Calculated properties

Formula & System & Functional & Remark & Result \\
\hline
gas-phase reaction Co(tmeda)Cl2 → Co(CH3N(CH2)CH2CH2N(CH3)CH3)Cl + HCl & tmeda: tetramethylethylenediamine & RPBE//PBE0-D3(BJ) & not checked against measurements; a ground state's spin is unsure & ΔH_298K of reaction 200.5 kJ mol⁻¹ \\
gas-phase reaction WF6 + Si(NH2)(OSiH3)3 → W(NHSi(OSiH3)3)F5 + HF & second reactant: a molecular model of an amino group on oxide; surface modeled: silicon oxynitride & PBE0-D3(BJ)//ωB97X-D3(BJ) & not checked against measurements & 298 K reaction enthalpy 35.0 kJ mol⁻¹ \\
gas-phase reaction BiH2(NEtMe) → BiH2(NHMe) + C2H4 & - & r2SCAN-D4//PBE0-D3(BJ) & not checked against measurements & ΔH_298K for the reaction 84.4 kJ mol⁻¹ \\
gas-phase reaction TaCl4(NMe2) → TaHCl4 + MeN=CH2 & - & r2SCAN-D4//PBE0-D3(BJ) & not checked against measurements & ΔH_298K for the reaction 212.4 kJ mol⁻¹ \\
gas-phase reaction SiF2(CH3)2 → SiF(CH2)(CH3) + HF & - & optB88-vdW//PBE0-D3(BJ) & not checked against measurements & ΔH_298K of reaction 379.5 kJ mol⁻¹ \\
gas-phase reaction Si(CH3)3(OC(CH3)(CHC(CH3)(O))) → Si(CH3)3(OC(CH2)(CHC(CH3)(O))) + H & - & rev-vdW-DF2//PBE0-D3(BJ) & not checked against measurements & ΔH_298K of reaction 366.0 kJ mol⁻¹ \\
the gas-phase protolysis Ti(N(CH3)2)4 + HCOOH → Ti(N(CH3)2)3(HCOO) + HN(CH3)2 & - & PW6B95-D3(BJ)//ωB97X-D3(BJ) & the same calculation in ωB97M-V missed its lab check on transition metals' reaction enthalpies & 298 K reaction enthalpy -82.8 kJ mol⁻¹ \\
gas-phase reaction CH3CHCH2 → CH2CHCH2 + H & - & r2SCAN-D4//PBE0-D3(BJ) & - & ΔH_298K of reaction 338.1 kJ mol⁻¹ \\
gas-phase reaction WHF3 → WF2 + HF & - & ωB97M(2)//PBE0-D3(BJ) & not checked against measurements; spin-orbit coupling is treated only roughly; a ground state's spin is unsure & ΔH_298K for the reaction 233.3 kJ mol⁻¹ \\
gas-phase reaction CH3NH2 → CH3 + NH2 & - & ωB97M-V//PBE0-D3(BJ) & - & ΔH_298K of reaction 355.5 kJ mol⁻¹ \\
gas-phase reaction cyclo[C(CH(CH3)2)CH2CH2C(CH3)CHCH] → cyclo[C(CH(CH3)2)CHCH2C(CH2)CHCH] + H2 & - & PBE0-D3(BJ) & not checked against measurements & ΔH_298K of reaction 130.2 kJ mol⁻¹; entropy change of the reaction at 298 K and 1 bar 123 J/(mol K) \\
gas-phase reaction Ru(cymene) + Si(OH)4 → RuH(OSi(OH)3)(cymene) & second reactant: a molecular model of a silanol, in a model with no Si-H; surface modeled: silica; cymene: p-cymene & ωB97M-V//ωB97X-D3(BJ) (ωB97X-V for some structures) & not checked against measurements & 298 K reaction enthalpy -179.5 kJ mol⁻¹; Gibbs free energy of reaction at 100 °C and 1 bar -102.0 kJ mol⁻¹; Gibbs free energy of reaction at 200 °C and 1 bar -80.0 kJ mol⁻¹; Gibbs free energy of reaction at 300 °C and 1 bar -57.9 kJ mol⁻¹; Gibbs free energy of reaction at 400 °C and 1 bar -35.8 kJ mol⁻¹ \\
vapor-phase ligand metathesis of Al(CH₃)₂Cl with AlH₃ giving AlH(CH₃)₂ and AlH₂Cl & - & ωB97M-V//ωB97X-D3(BJ) & not checked against measurements & 298 K reaction enthalpy 9.4 kJ mol⁻¹; Gibbs free energy of reaction at 100 °C and 1 bar 4.2 kJ mol⁻¹; Gibbs free energy of reaction at 200 °C and 1 bar 2.7 kJ mol⁻¹; Gibbs free energy of reaction at 300 °C and 1 bar 1.3 kJ mol⁻¹; Gibbs free energy of reaction at 400 °C and 1 bar -0.2 kJ mol⁻¹ \\
gas-phase reaction RuF6 + SiH4 → RuHF5 + SiH3F & - & PBE0-D3(BJ) & not checked against measurements; a species has a lower, rearranged form & ΔH_298K for the reaction -141.4 kJ mol⁻¹; ΔrS(298 K, 1 bar) 41 J/(mol K) \\
gas-phase ligand exchange Al(CH3CH(CH3)O)(CH3)2 + AlH3 → AlH(CH3)2 + AlH2(CH3CH(CH3)O) & - & ωB97M-V//ωB97X-D3(BJ) & not checked against measurements & 298 K reaction enthalpy 3.4 kJ mol⁻¹; Gibbs free energy of reaction at 100 °C and 1 bar -2.9 kJ mol⁻¹; Gibbs free energy of reaction at 200 °C and 1 bar -5.1 kJ mol⁻¹; Gibbs free energy of reaction at 300 °C and 1 bar -7.3 kJ mol⁻¹; Gibbs free energy of reaction at 400 °C and 1 bar -9.6 kJ mol⁻¹ \\
gas-phase reaction Al(N(CH3)2)2(hfac) → AlH(N(CH3)2)(hfac) + CH3NCH2 & hfac: hexafluoroacetylacetonate & CCSD(T)//PBE0-D3(BJ) & not checked against measurements & ΔH_298K of reaction 164.4 kJ mol⁻¹ \\
homogeneous gas-phase protolytic reaction between SiBr₄ and HCOOH producing SiBr₃OCHO and HBr & - & PW6B95-D3(BJ)//ωB97X-D3(BJ) & - & 298 K reaction enthalpy 2.1 kJ mol⁻¹ \\
gas-phase reaction (CH3)2NNH2 → CH3NCH2 + NH3 & - & ωB97M(2)//PBE0-D3(BJ) & not checked against measurements & ΔH_298K of reaction -43.7 kJ mol⁻¹ \\
gas-phase reaction La(iPr-fmd)3 + NH3 → La(NH2)(iPr-fmd)2 + HiPr-fmd & iPr-fmd: N,N'-diisopropylformamidinato & ωB97M-V//PBE0-D3(BJ) & not checked against measurements & ΔH_298K for the reaction 115.0 kJ mol⁻¹; reaction free energy at 298 K and 1 bar 93 kJ mol⁻¹; reaction free energy at 500 K and 1 bar 75 kJ mol⁻¹; reaction free energy at 700 K and 1 bar 56 kJ mol⁻¹ \\
the gas-phase ligand exchange Zn(C2H5)2 + Si2H6 → ZnH(C2H5) + CH3CH2SiH2SiH3 & - & CCSD(T)//ωB97X-D3(BJ) & not checked against measurements & 298 K reaction enthalpy -11.9 kJ mol⁻¹ \\
the gas-phase reaction Rh(MeCp)(chd) → Rh(MeCp) + chd & chd: 1,3-cyclohexadiene & optB88-vdW//PBE0-D3(BJ) & not checked against measurements & ΔH_298K of reaction 342.6 kJ mol⁻¹ \\
gas-phase reaction SeH(vinyl) → SeH2 + C2H2 & - & CCSD(T)//PBE0-D3(BJ) & not checked against measurements & ΔH_298K for the reaction 128.5 kJ mol⁻¹ \\
gas-phase reaction Al(N(CH3)2)I2 → AlI2 + N(CH3)2 & - & rev-vdW-DF2//PBE0-D3(BJ) & not checked against measurements & ΔH_298K of reaction 344.9 kJ mol⁻¹ \\
the gas-phase reaction Rh(acac)(cod) → Rh(cyclo[CH2CH2CHCHCH2CHCHCH])(acac) + H & acac: acetylacetonate, cod: 1,5-cyclooctadiene & ωB97M-V//PBE0-D3(BJ) & not checked against measurements & ΔH_298K of reaction 370.6 kJ mol⁻¹ \\